DFT results

In the lab, MnPd2Ge (L21, Fm-3m) shows a saturation moment per atom of 0.8 μB (spontaneous magnetisation at 4.2 or 5 K). With DFT-PBEsol, we obtain for MnPd2Ge in Cmcm a magnetization M of 1.03 μB/atom.
With DFT-r2SCAN, we obtain for Ir2Si in Pnma, no. 62 a ΔEf of -0.49 eV/atom.
Calculations on BaAg2ZnSi in Imm2, no. 44 with M11-L yield a D(E) averaged from about 0.4 eV below to about 0.4 eV above EF of 0.356 states/eV per atom.
Calculations on V2Ni3Pd3 in Pmmm, no. 47 (1/1 superlattice) with DFT-r2SCAN yield a magnetization M of 0.13 μB/atom.
With rMS-RPBEl, we obtain for Ti3Sn in Pm-3n, no. 223 (remark: doubtful: it includes the strain energy of another functional's geometry) a ΔEf of -0.34 eV/atom.
Calculations on TiVMo2Se4Te4 in P3m1, no. 156 (1/1 superlattice) with r2SCAN+rVV10 yield a D(E) averaged from about 0.4 eV below to about 0.4 eV above EF of 0.333 states/eV per atom, an electron spin polarization in an energy window around EF of 15.53 % and a maximum site-projected spin moment of 1.309 Bohr magnetons.
With PET-OMat-S (machine-learned potential), we obtain for Ta6FeRu in C2/m, no. 12 (2/2 superlattice) a ΔEf of -0.11 eV/atom.
With SOGGA, we obtain for Zr4CoRh in P4/nmm, no. 129 (2/2 superlattice) a D(E) averaged from about 0.4 eV below to about 0.4 eV above EF of 1.019 states/eV per atom, an electron spin polarization in an energy window around EF of -5.05 % and a maximum site-projected spin moment of 0.800 Bohr magnetons.
With DFT-PBEsol, we obtain for GeAs in I4mm, no. 107 a volume of 20.0 Å3/atom.
Calculations on Y2Ni2Au in Cmmm, no. 65 with DFT-PBEsol yield a ΔEf of -0.61 eV/atom.
Calculations on AgAu in Pbcm, no. 57 (2/2 superlattice) with DFT-PBEsol yield a D(E) averaged from about 0.4 eV below to about 0.4 eV above EF of 0.295 states/eV per atom, a VRH Poisson's ratio of 0.387, a polycrystalline longitudinal sound velocity of 3.553 km s⁻¹, a speed of sound (shear waves, polycrystal) of 1.525 km s⁻¹ and an elastic Debye temperature θD of 200.1 K.
With optPBE-vdW, we obtain for Ti2Co2SiGe in Pmc2_1, no. 26 (4/4 superlattice) (remark: doubtful: it includes the strain energy of another functional's geometry) a ΔEf of -0.67 eV/atom.
With DFT-PBEsol, we obtain for Co3Ni in P4/mmm a volume of 10.4 Å3/atom.
Calculations on Rb2Al2AsP in P2/c, no. 13 (2/2 superlattice) with DFT-HSE06 yield an average distance from P to its 3 nearest neighbors of 2.449 angstrom and an average distance from As to its 3 nearest neighbors of 2.550 angstrom.
Calculations on Co2NiPdSi4 in P1, no. 1 (1/1 superlattice) with PET-OMat-S (machine-learned potential) yield a G_Hill of 64.86 GPa, a Young's modulus E in the Hill approximation of 174.8 GPa, a highest phonon frequency at q = 0 for the cell used in the calculation of 383.3 cm-1, a VRH Poisson's ratio of 0.348, a polycrystalline longitudinal sound velocity of 6.335 km s⁻¹ and a speed of sound (shear waves, polycrystal) of 3.062 km s⁻¹.
Calculations on YGaSi2 in P4/mmm, no. 123 with SevenNet-0 (machine-learned potential) (remark: doubtful: it relaxed to a cell whose proportions differ from the given one's by over 8%) yield an elastic stiffness constant C44 of 42.43 GPa, a highest phonon frequency at q = 0 for the cell used in the calculation of 239.3 cm-1, a VRH Poisson's ratio of 0.400, a polycrystalline longitudinal sound velocity of 4.940 km s⁻¹, a speed of sound (shear waves, polycrystal) of 2.015 km s⁻¹ and an elastic Debye temperature θD of 256.5 K.